Calculated properties

Within LAK + Landauer transport, the (107) symmetric tilt boundary with tilt axis [010] in C11b WSi<sub>2</sub> (remark: the same calculation in r2SCAN missed its lab check on pure metals' clean boundaries; sensitive to the cell, as the crystal has few channels) is found to have a specific resistance of 10.4 fΩ m², a mean electron reflectance of 59.4 % and a Landauer–Büttiker conductance per unit area of 0.05736 ×10¹⁵ S/m².

Interstitial O in γ-InSe (R3m) (in the growth that favours it most, with chemical potentials relative to the elements of -2.8 eV for O) was studied in r2SCAN+rVV10 with HSE06 band edges (remark: a lower state may be missing; not checked against measurements), where its E<sub>form</sub> at the VBM (q = 0) equals 0.97 eV, its E<sub>form</sub> at the VBM (q = -2) equals 3.52 eV and its defect formation energy at mid-gap equals 0.97 eV.